## Lu2WO6 in No. 15
r2SCAN meta-GGA results
electron band mass: 6.00 m0

## KCrP2O7 in No. 14
r²SCAN+U results
⟨q_Bader⟩(K): 0.90 e
⟨q_Bader⟩(Cr): 2.02 e
⟨q_Bader⟩(P): 3.88 e
⟨q_Bader⟩(O): -1.53 e

## YAg2Zn9 in No. 166
r2SCAN meta-GGA results
enthalpy of formation: -0.18 eV atom⁻¹

## MoMn4Ga in No. 216
r2SCAN meta-GGA results
interband part of Im ε(ω) at a photon energy of 3 eV: 21
interband part of Im ε(ω) at a photon energy of 5 eV: 11

## lithium scandium double tungstate in No. 15
r2SCAN meta-GGA results
electron band mass: 3.20 m0

## CrPt3Cu2 in Cmmm
r2SCAN meta-GGA results
d_NN(Pt–Cu): 2.64 Å
d_NN(Cr–Pt): 2.65 Å

## DyNiB4 in No. 139
r2SCAN meta-GGA results
σ_abs/V for a small spherical nanoparticle in water at λ = 400–700 nm: 18 μm²/μm³
σ_abs/V for a small spherical nanoparticle in water at λ = 700–1350 nm: 6.1 μm²/μm³

## NaCuUTe3 in No. 63
r²SCAN+rVV10 results
⟨q_Bader⟩(Na): 0.87 e
⟨q_Bader⟩(Cu): 0.12 e
⟨q_Bader⟩(U): 1.75 e
⟨q_Bader⟩(Te): -0.92 e

## Mg4VPt5 in No. 123
r2SCAN meta-GGA results
calculated bandgap: 0.00 eV

## YPdSn in No. 189
r2SCAN meta-GGA results
calculated bandgap: 0.00 eV

## Pu2ICl3 in C2/m
r²SCAN+U results
d_NN(Pu–Cl): 2.83 Å
d_NN(Pu–I): 3.25 Å

## C26H34N2O4S4 in P-1
r²SCAN+rVV10 results
electron band mass: 2.10 m0

## Y3W2N6 in No. 139
r2SCAN meta-GGA results
enthalpy of formation: -1.26 eV atom⁻¹

## Ag3(PF6)Cl2 in C2/m
HSE06 hybrid DFT results
calculated minimum vertical gap between the valence and conduction bands: 3.69 eV
calculated band gap in the presence of spin-orbit coupling: 3.60 eV

## VAgSb in P4/nmm
r2SCAN meta-GGA results
remark: With all its spins parallel, the crystal lies 62 meV per spin above this order in r2SCAN, which is far less than in the model. So its spins don't follow the model, and none of these values can be relied on
site-averaged V spin moment (incl. induced contributions): 1.55 μB

## SrAu3Sn3 in No. 59
r2SCAN meta-GGA results
Re ε_r at 633 nm wavelength: -8.6
imaginary part of the dielectric function at 633 nm: 25

## ZrTiS6 in No. 6
r²SCAN+rVV10 results
electron mass parallel to the b-axis: 0.44 m0
electron effective mass in a direction tilted 5 degrees from the a axis: 1.8 m0
electron effective mass along a direction 5° from the reciprocal axis c*: 5.8 m0

## Sr3Ni6Sb4As2 in No. 71
r2SCAN meta-GGA results
luminous transmittance of a 10 nm thick film: 42 %
width of the hyperbolic region: 0.00 eV
avg. Im ε_inter for λ from 800 to 2500 nm: 23

## CuGa2Se4 in P-42m
r2SCAN meta-GGA results
second-order elastic constant C11: 65.6 GPa
second-order elastic constant C12: 47.1 GPa
second-order elastic constant C13: 35.0 GPa
second-order elastic constant C33: 69.0 GPa
second-order elastic constant C44: 29.4 GPa
second-order elastic constant C66: 28.3 GPa

## Sr2RuGaN in No. 123
r2SCAN meta-GGA results
wavelength at the reflectance minimum: 720 nm
reflectance at the dip minimum: 65 %

## potassium tetrafluoroaurate(III) in No. 140
r²SCAN shifted to the HSE06 gap results
static index of refraction (electronic only): 1.57
electronic contribution to the dielectric constant: 2.46
refractive index n (λ = 589 nm): 1.58
zero-frequency electronic birefringence Δn(0): 0.085
refractive-index anisotropy at 589 nm: 0.092
Abbe's number: 47

## Cu3SbS4 in No. 215
r2SCAN meta-GGA results
plasma frequency: 1.87 eV
Fermi-surface rms average of v_F: 3.42 ×10⁵ m/s
ρλ: 52.3 ×10⁻¹⁶ Ω m²

## Y2IrTe in No. 160
r²SCAN+rVV10 results
interband part of Im ε(ω) at a photon energy of 3 eV: 13
interband part of Im ε(ω) at a photon energy of 5 eV: 9.4

## NaBeVSe3 in No. 63
r2SCAN meta-GGA results
calculated width of the forbidden gap in the insulating spin sub-band: 1.34 eV

## Pd2PtAg9 in P4/mmm
r2SCAN meta-GGA results
palladium 4d occupation number per atom: 9.6
occupied Pd 4d band center relative to the Fermi level: -1.99 eV
platinum 5d occupation number per atom: 9.4
occupied Pt 5d band center relative to the Fermi level: -2.10 eV
silver 4d occupation number per atom: 9.9
occupied Ag 4d band center relative to the Fermi level: -4.46 eV

## KHgZnF6 in No. 163
r2SCAN meta-GGA results
net spin moment: 0.11 μB per atom

## Dy5Tc2O12 in No. 12
r²SCAN shifted to the HSE06 gap results
n (λ = 589 nm, E at 5° to b): 1.88
RI at 589 nm (23° from the c axis): 2.10
refractive index at 589 nm for light polarized at 40° to a: 2.25

## La3Fe2Al3 in No. 12
r2SCAN meta-GGA results
⟨q_Bader⟩(La): 1.14 e
⟨q_Bader⟩(Fe): -1.28 e
⟨q_Bader⟩(Al): -0.28 e

## Yb2TeO6 in P321
r2SCAN meta-GGA results
electron effective mass for density of states calculations: 23 m0
N_c at 300 K: 2.8e+21 per cm³
ΔE to next CB (same spin): 0.00 eV
energy separation to the opposite-spin conduction band minimum: 2.80 eV
effective hole mass: 28 m0
m_dh*: 11 m0

## MgAu3Zn3 in No. 148
r2SCAN meta-GGA results
second-order elastic constant C15: -0.1 GPa

## Hf2N2S in No. 194
r2SCAN meta-GGA results
cohesive energy with SOC: 6.90 eV atom⁻¹

## Rb2HfMoN4 in No. 82
r²SCAN shifted to the HSE06 gap results
photon energy at which the direct absorption coefficient reaches 1 μm⁻¹: 3.04 eV
calculated onset energy in excess of the band gap E_g: 0.12 eV
photon energy at which the direct absorption coefficient reaches 10 μm⁻¹: 3.30 eV
α_direct at λ = 589 nm: 0.00 per μm
limiting efficiency of a 0.5-micrometre-thick solar cell based on the direct absorption spectrum: 3.9 %